Calculated properties

elementary step HN(CH<sub>3</sub>)<sub>2</sub>* → N(CH<sub>3</sub>)<sub>2</sub>* + H* on β-Mo<sub>2</sub>N(001) (Mo/N termination) by rev-vdW-DF2 → N-H distance in the transition state (breaking bond) 1.54 Å, magnitude of the transition state's imaginary frequency (rigid slab) 1268 cm-1, net Bader charge on the adsorbate in the transition state -0.44 e, zero-point correction to the forward barrier -0.28 eV